Simulation summary

GaN, complex of Si incorporated on the Ga sublattice and Zn incorporated on the Ga sublattice, charge 0, C1 symmetry, local vibrational mode: the highest of 8, mainly a stretch of N-Si; DFT-r2SCAN; share of the mode's kinetic energy (on an N 1.74 Å from the defect's Si) 0.67; share of the mode's kinetic energy (on the defect's Si) 0.24; angle of the motion from the c axis (for the defect's Si) 70 degrees